ditantalum pentoxide (Ta<sub>2</sub>O<sub>5</sub>) (Cmmm, no. 65), (010) facet, 13.0 Å slab
functional: GGA-PBEsol
mean distance to the nearest neighbour: 1.930 Å
distance between the film's outermost nuclei: 11.01 Å
shortest distance between two atoms: 1.880 Å

MoW<sub>2</sub>S<sub>3</sub>Se<sub>3</sub> (Cm, no. 8)
functional: PBE+D3(BJ)
hole mass (harmonic mean over directions): 0.764 m_e

Bi<sub>5</sub>SbTe<sub>9</sub> (Cm, no. 8), two-dimensional crystal, 1 monolayer
functional: LDA
theoretical band gap: 0.77 eV

manganese disulphide (MnS<sub>2</sub>) (P-1, no. 2), two-dimensional crystal, number of layers: 2
functional: GGA-PBE
remark: doubtful
electron affinity: 5.04 eV

Sn<sub>4</sub>GeCSi<sub>10</sub> (Pm, no. 6)
functional: PET-OMAD-S (machine-learned potential)
shear modulus (Hill average): 37.16 GPa
Young's modulus (Hill average): 95.75 GPa
highest zone-centre vibration of the computed cell: 667.9 cm⁻¹
energy of mixing from Sn2GeSi5 and Sn2CSi5 in the R3m structure: 2.392 meV/atom

AlGa<sub>2</sub>NP<sub>2</sub>, thin film exposing the (010) face, ~7 Å thick, indexed on the ordered crystal's axes
functional: HSE06@PBE
theoretical smallest direct gap: 2.599 eV

ordered Sc<sub>0.5</sub>In<sub>0.5</sub>N, thin film exposing the (010) face, ≈8-Å-thick layer, film plane {110} in the underlying cubic frame, outermost Sc exchanged for Ga
functional: r²SCAN
theoretical band gap: 0.00 eV

fluorite-type platinum dialuminide (Fm-3m, no. 225), O<sub>i</sub> (q = 0) center, 24-atom supercell
functional: GGA-PBEsol
largest shift of a host atom: 0.217 Å